Simulation summary

Crystal, Space group, System, Theory, Result
MgAl₂GeN₄, Pmn2₁, -, DFT-HSE06, theoretical energy gap 4.9 eV
cubic perovskite BaRuO3, Pm-3m, "double counting: following, bands: r2scan, kelvin: 600", r²SCAN+DMFT at 600 K with no U on the anions, relative change in ρ at one-tenth of the assumed scattering rate 63 %
BeSnP2, Pmc21, temperature: 300, "Boltzmann equation in PET-MAD, on a structure that the potential relaxed and DFT didn't", "proportion of lattice thermal conductivity due to interband phonon tunnelling at 300 K (Boltzmann transport, machine-learned interatomic potential) 0.11 %; 4ph share of the total scattering rate of heat-carrying phonons at 300 K (phonon BTE with an ML potential) 6.3 %; thermal-conductivity-weighted median phonon mean free path at 300 K from the BTE with a machine-learning interatomic potential 243.6 nm; lattice thermal conductivity along the a axis at 300 K from the Boltzmann transport equation with a machine learning interatomic potential 50.35 W/(m K); κ_lat along the b axis at 300 K from the phonon Boltzmann equation with a machine-learned potential 26.08 W/(m K); κ_L along c at 300 K (MLIP-BTE) 26.96 W/(m K)"
Li2CN2, I4/mmm, -, DFT-HSE06, theoretical energy gap 4.9 eV
IrN2, P21/c, -, DFT-r2SCAN, E_f 0.3 eV per atom
Lu5Ir3, P63/mcm, -, DFT-r2SCAN, E_f -0.9 eV per atom
Rh₃Se₄, C2/m, -, optB86b-vdW, E_f -0.3 eV per atom
AlNbO₃, Pmn2₁, -, "r²SCAN, quasi-harmonic to first order", direction-averaged linear expansion coefficient α_L(300 K) computed with the r2SCAN functional 2.0 ×10⁻⁶ K⁻¹; average linear thermal expansion coefficient from 300 to 1000 K calculated with r2SCAN 3.5 ×10⁻⁶ K⁻¹; average Grüneisen parameter at 300 K (r2SCAN) 0.31; (∂P/∂T)_V at 300 K (r2SCAN) 0.81 MPa/K